First-principles data

zinc blende Zn0.67Mg0.33O with Ga on 12.5% of the cation sites and compensating vacancies on 6.25% of the cation sites, stress-free, one quasi-random Zn23Mg16Ga6O48 cell | r2SCAN (remark: not checked against measurements) | a lattice parameter: 4.551 angstrom
oxygen interstitial (O_i) in amorphous Ga-Zn oxide with Ga:Zn = 2:1, at a site where it rests at charge 0 as a peroxide ion, with O bonded to Ga at 1.94 Å, Ga at 1.96 Å, and O bonded to Ga at 1.89 Å, Zn at 2.33 Å, Fermi level at the conduction band minimum, against ½O2 | DD-PBE0 (remark: a learned potential made the glass; not checked against measurements, and a related check on crystals missed; a single hole may be bound too weakly; one site in one model) | formation energy in charge state -1: -1.32 eV
α-quartz SiO2, pair made of a Si-site vacancy and substitutional C on the Si site (V_{Si}–C_{Si}), charge -4, C1 symmetry, local vibrational mode: the highest of 2, mainly a stretch of O-C | r2SCAN (remark: the structure may be metastable in r2SCAN) | KE(defect C)/KE(mode): 0.65 | mode kinetic energy fraction on O at 1.20 Å from the defect's C: 0.34 | inclination to the c axis of the motion of the carbon atom in the defect: 62 °
amorphous InGaZnO4, Zn atom (bonded to 4 O; 2.56 Å from the defect) at interstitial H (charge +1; as a hydroxyl; nearest metals Zn at 2.3 Å, Zn at 2.6 Å, Zn at 2.6 Å, Zn at 2.7 Å and Ga at 2.8 Å) | HSE06 on r²SCAN geometries (remark: such values missed their lab check; a learned potential made the glass) | electric quadrupole interaction constant C_Q(⁶⁷Zn): 27.1 MHz
GaP, substitutional vanadium on the Ga site, neutral, 2 unpaired electrons | PBEsol (partly with r²SCAN force constants) + T-matrix and Boltzmann transport (remark: the same calculation in r2SCAN missed its lab check; leaves out scattering by the defect's spin or reorientation; from a small supercell, whose images affect the defect strongly) | lattice thermal conductivity at room temperature for a defect concentration of 1 × 10¹⁷ cm⁻³: 96.8 W/(m K) | κ_L at room temperature with 1 × 10¹⁸ defects/cm³: 96.0 W/(m K) | lattice thermal conductivity κ_l (300 K, 1e19 defects/cm³): 88.5 W/(m K) | k_ph (300 K, defect conc. 1e20 cm⁻³): 57.1 W/(m K) | phonon heat conductivity for 1 × 10²¹ defects per cubic centimeter at room temperature: 24.5 W/(m K)
hydrogenated amorphous silicon carbonitride (a-SiCN:H, 21 at.% H, Si46N32C26H28 cell), one Cl2 molecule, at one cell's lowest site, centred 1.77 Å from the nearest atom of the undisturbed glass, closest contact Cl to H 1.93 Å, at rest | r²SCAN+rVV10 (remark: the glass is a bond-switching model; for the intact gas, which may also react with the glass) | rigid-host harmonic ω_max of the guest: 340 1/cm | 2nd highest harmonic eigenfrequency of the guest with the glass immobilised: 260 1/cm | guest harm. vib. freq. (3rd highest, glass fixed): 230 1/cm | rigid-host harmonic frequency ω of guest mode 4 (in descending order of frequency): 180 1/cm | rigid-host harmonic frequency ω of guest mode 5 (in descending order of frequency): 160 1/cm | rigid-host harmonic frequency ω of guest mode 6 (in descending order of frequency): 130 1/cm
MgO [Fm-3m], Sc on Mg's site | r²SCAN with HSE06 band edges (remark: a further charge may be stable; this method missed its lab check) | highest thermodynamically stable charge state: 1 e | lowest value of q among the stable charge states: 0.00 e
gas-phase reaction [Y(tBu)3]2 → 2 Y(tBu)3 | a collision-limit estimate on r²SCAN-D4//PBE0-D3(BJ) (remark: not checked against measurements) | log10 of the upper-bound first-order rate constant (s⁻¹) in the high-pressure limit at 200 °C: 3.1 | log10 of the upper-bound first-order rate constant (s⁻¹) in the high-pressure limit at 300 °C: 6.3 | log10 of the upper-bound first-order rate constant (s⁻¹) in the high-pressure limit at 400 °C: 8.5
*CH3O → *CH3 + *O over Ir(211) | rev-vdW-DF2 (remark: not checked against measurements) | reaction energy at infinite separation of the adsorbed species: -0.71 eV
amorphous organosilicate dielectric (SiCOH) containing one -CH3 group per silicon atom (simulated as Si22C22O33H66), reaction Si-O + HBr → Si-Br + H-O of one molecule with one Si-O bond, lowest found in a search over such bonds | r²SCAN on r²SCAN+rVV10 geometries (remark: the same calculation in r2SCAN+rVV10 missed its lab check on reaction energies; the glass is a bond-switching model) | overall reaction energy from the free gas molecule and guest-free glass to the product (negative if downhill): -0.02 eV
gaseous ZnMe(OAc), name: (acetato)(methyl)zinc | ωB97M-V//ωB97X-D3(BJ) | C 2p contribution to the orbital from which the electron is removed in vertical ionisation: 64 % | O 2p contribution to the orbital from which the electron is removed in vertical ionisation: 18 % | Zn 4s contribution to the orbital from which the electron is removed in vertical ionisation: 7 % | proportion of the orbital losing an electron on vertical ionization that is not described by the free atoms' occupied shells: 5 % | RMS radius of the orbital vacated by vertical ionization: 2.0 angstrom
tetragonal HfO2:Ce (P42/nmc, Ce at 6.25% of cations), clamped to the polar phase's (111) plane at 0% biaxial strain, in its own lowest orientation, one quasi-random Hf30Ce2O64 cell | LDA (remark: not checked against measurements) | calculated band-gap energy (counting any defect levels): 2.49 eV